fluorine-covered α-cristobalite SiO₂(101) at 4.9 F atoms/nm², etch step (*O)3SiF + HCl(g) → (*O)2SiClF + *OH (HCl breaking the Si-O back bond), 1.63 nm² cell
functional: r2SCAN+rVV10
remark: charges from the smooth valence density
Bader charge of the reacting Si atom at the transition state: 3.22 e
Bader charge of the reacting O atom at the transition state: -1.55 e
Bader charge of the reacting Cl atom at the transition state: -0.67 e
Bader charge of the reacting H atom at the transition state: 0.63 e

a-Si₃N₄ with 4.3 NH₂/nm² and 4.3 NH/nm², reaction [C7H5O2]* + HfCl4 → Cl* + [C7H5O2]HfCl3 at a full inhibitor layer of benzoic acid (bound by PhCOOH + NH2* → C7H5O2* + NH3; 4.3 per nm²), less one molecule per cell,, 1.16 nm² cell
functional: r2SCAN+rVV10
remark: one patch of a glass that a learned potential made; the slab has a lower form
Bader charge of the reacting Si atom at the transition state: 3.09 e
Bader charge of the reacting O atom at the transition state: -1.35 e
Bader charge of the reacting Hf atom at the transition state: 2.48 e
Bader charge of the reacting Cl atom at the transition state: -0.69 e